Simulation summary

formula	symmetry	system	functional	remark	ΔE between dopant acceptor level E<sub>A</sub> and nearest band edge [eV]
Sr<sub>10</sub>PbBi<sub>4</sub>HfO<sub>24</sub>	P-1	substitutional sodium impurity at the strontium site	derived from HSE06, and from the study of a defect (r2SCAN, against HSE06's band edges)	-	1.03
calcite-type ScBO<sub>3</sub>	-	substitutional beryllium impurity at the boron site	derived from HSE06, and from the study of a defect (r2SCAN, against HSE06's band edges, with one trapped carrier's self-interaction removed)	-	1.42
Cu2Zn2Ge3I12	P-1	Ga on Ge's site	derived from HSE06, and from the study of a defect (r2SCAN+rVV10, against HSE06's band edges)	-	1.05
SiS<sub>2</sub>	I-42d	substitutional boron impurity at the silicon site	derived from HSE06, and from the study of a defect (r2SCAN, against HSE06's band edges, with one trapped carrier's self-interaction removed)	-	2.24
Ba4Ca8H21F3	P-62m	Na on Ca's site	derived from HSE06, and from the study of a defect (r2SCAN, against HSE06's band edges)	-	1.75
Dy2O3	Ia-3	Ca on Dy's site	derived from HSE06, and from the study of a defect (r2SCAN, against HSE06's band edges, with one trapped carrier's self-interaction removed)	4f levels left out	0.98
K<sub>2</sub>Zn<sub>6</sub>O<sub>7</sub>	P4<sub>2</sub>/mnm	substitutional lithium impurity at the zinc site	derived from HSE06, and from the study of a defect (r2SCAN+rVV10, against HSE06's band edges, with one trapped carrier's self-interaction removed)	-	1.14
SrCaGaPN<sub>4</sub>	I-4	substitutional silicon impurity at the phosphorus site	derived from HSE06, and from the study of a defect (r2SCAN, against HSE06's band edges, with one trapped carrier's self-interaction removed)	-	0.73
Ra<sub>2</sub>MgH<sub>2</sub>O<sub>2</sub>	I4/mmm	substitutional potassium impurity at the radium site	derived from HSE06, and from the study of a defect (r2SCAN, against HSE06's band edges)	-	1.91
Ta<sub>2</sub>O<sub>5</sub>	Pnma	substitutional zirconium impurity at the tantalum site	derived from HSE06, and from the study of a defect (r2SCAN, against HSE06's band edges, with one trapped carrier's self-interaction removed)	-	1.06